Simulation summary

With GGA-PBE, we obtain for a (110)-oriented film of GaSb (t ≈ 11 Å, outermost Sb atoms replaced with P) a mean NN distance of 2.533 Å, a vertical distance between the top and bottom atoms of 8.511 Å and a shortest interatomic distance between a substituted site and the remainder of the film of 2.384 Å.
With PET-MAD-S 1.6 (machine-learned potential), we obtain for the (100) surface of ZrTiSi2 (Pmn21) (5.6 Å film) a surface energy σ of 2.0 J m-2.
Calculations on neutral As on the Al site (next to 4 P) in Al<sub>4</sub>P<sub>2</sub>AsSb (R3m) (supercell of 32 atoms) with r²SCAN yield an average outward relaxation of the first-neighbor shell around the defect of 0.108 Å and a largest displacement magnitude among host-lattice atoms of 0.150 Å.
Calculations on the (11-20) surface of AgAl (R-3m) (8.9 Å film) with GGA-PBE yield a surface energy σ of 0.9 J m-2.
With HSE06+D3(BJ), we obtain for the (11-20) surface plane of Al<sub>4</sub>P<sub>3</sub>As (R3m) (slab thickness = 3.9 Å) a computed band gap of 3.0 eV.
Calculations on a sheet of ZrSnSe4 (P2/m) (2 layers) with r²SCAN yield a near-Fermi-level density of states (DOS, window half-width ≈ 0.2 eV) of 0.165 states/eV per atom.
Calculations on the (010) surface plane of TiGeO<sub>4</sub> (Cmmm) (slab thickness = 9.6 Å) with GGA-PBEsol yield a surface energy σ of 1.1 J m-2.
With GGA-PBEsol, we obtain for a (100)-oriented film of In<sub>2</sub>Hg (t ≈ 9 Å, outermost Hg atoms replaced with Zn) a mean NN distance of 2.933 Å, a vertical distance between the top and bottom atoms of 6.908 Å and a shortest interatomic distance between a substituted site and the remainder of the film of 2.674 Å.